With HSE06, we obtain for nitrogen on the oxygen site with added hydrogen near the interface of a-HfO2 on a-InGaZn4O7 (6.7 Å into the amorphous InGaZn4O7 from interface 1) (remark: one site in one model; includes a wider rearrangement of the stack; the passivant doesn't stay bonded at the defect; its depth differs with its charge; not checked against measurements) a binding energy (positive if bound) relative to interstitial H 5.8 Å into the amorphous InGaZn4O7 (Fermi level at the VBM of amorphous InGaZn4O7) of 0.46 eV and a binding energy (positive if bound) relative to interstitial H 5.8 Å into the amorphous InGaZn4O7 (Fermi level at mid-gap of amorphous InGaZn4O7) of 0.49 eV.